First-principles data

Q: What does rSCAN give for a neutral H vacancy (V(H)) (site 1 of 2) in α-CaB2H8 (Fddd) (44-atom cell, from the pure elements) (remark: doubtful: it includes the strain energy of another functional's geometry)?
A: The formation energy is 1.82 eV.

Task: estimate the WC result for a TiMo3(010) slab (Cmmm) (6.7 Å film) (remark: doubtful: it includes the strain energy of another functional's geometry).
Answer: surface energy 2.87 J/m2